Calculated properties

When Ga diffusion by exchange with a vacancy in Ti5Si3 (P6_3/mcm) (on the Ti sublattice, in a pair with one Ti vacancy) is calculated with optB86b-vdW on r²SCAN geometries (remark: not checked against measurements; an upper bound; activation energies built on it missed their lab check), the energy barrier for migration parallel to [001] is 2.39 eV, the upper limit on the migration energy for diffusion in all three dimensions is 2.80 eV and the energy of the highest solute–vacancy exchange transition state above the lowest-energy solute–vacancy pair is 0.74 eV. We ran PBEsol on wurtzite-type GaN with strontium substituted on 25% and titanium on 25% of the cation sites (zero pressure, one Ga24Sr12Ti12N48 SQS, single-domain state) (remark: the same calculation in r2SCAN+rVV10 missed its lab check) and found that its piezoelectric charge coefficient (d33) is 11.0 pm/V, its piezoelectric charge coefficient (d31) is -4.4 pm/V, its piezoelectric charge coefficient (d15) is -5.0 pm/V and its effective d33,f of a film clamped by its substrate, along c is 6.51 pm/V. We ran r²SCAN+rVV10 on cation-codoped polar orthorhombic HfO2 containing Ba (3.12% of cation sites) and W (3.12% of cation sites) (zero stress, single Hf30BaWO64 SQS, homogeneous polarization switching via the tetragonal phase) (remark: the tetragonal structure is distorted) and found that its average displacement of the anions with respect to the cations is 0.569 Å and its effective anion charge averaged over the switching path is -1.94 e. When a Ga-site vacancy complexed with Si on the Ga site (VGa–SiGa) in wurtzite GaN (charge -1, C1 symmetry, local vibrational mode: the highest of 6 found about its light atoms, mainly a stretch of N-Si) is calculated with r2SCAN (remark: the defect has a further local mode, which wasn't calculated), the harmonic vibrational frequency shift on substituting ³⁰Si for the defect's ²⁸Si is -7.4 cm-1 and the Δω_harm (¹⁴N → ¹⁵N at an N site 1.69 Å from the defect Si) is -22.6 cm-1. When polar orthorhombic (Pca21) HfO2 with La on 6.25% of the cation sites and H on 3.12% of the anion sites (stress-free, one quasi-random Hf30La2O62H2 cell, single domain, axis 1 the long one and 3 along the polarization as counted from fluorite) is calculated with r2SCAN (remark: not checked against measurements), the piezoelectric constant e33 is -1.34 C/m2, the piezoelectric constant e31 is -1.89 C/m2, the piezoelectric constant e32 is -1.45 C/m2, the piezoelectric constant e15 is -0.34 C/m2 and the piezoelectric constant e24 is 0.54 C/m2. We ran r2SCAN on (Ca, Ta) co-doped monoclinic HfO2 (P21/c) with 6.25% Ca and 12.5% Ta on the cation sites (stress-free, Hf26Ta4Ca2O64 SQS supercell, one configuration) and found that its mean static k value at fixed strain is 18.5, its ε_min^S (static, smallest principal value) is 15.1, its ε2^S (static, ε1^S ≤ ε2^S ≤ ε3^S, principal values) is 19.4 and its highest principal static relative permittivity at constant strain is 21.2. When a 6-atom Al cluster on the hydroxylated m-HfO2 (-111) surface, with terminal and bridging OH coverages of 2.3 and 2.3 nm⁻² (prior to any reaction with the substrate) is calculated with PBEsol (remark: the same calculation in r2SCAN+rVV10 missed its lab check; rests on an intact structure that is metastable against reacting with the surface; the flat form isn't level), the energy change on going from the flat-lying to the heaped or upright form is -0.39 eV. When the reaction H2O(g) → O(surface) + H2(g) on Ge(111):H (1 ML H on the top Ge atoms) after adsorption of 7.2 O per nm² (1.25 nm² slab cell) is calculated with HSE06//r²SCAN+rVV10 (remark: r2SCAN+rVV10 missed its lab check on metals), the coverage-averaged reaction energy, 0 → this coverage is 0.12 eV.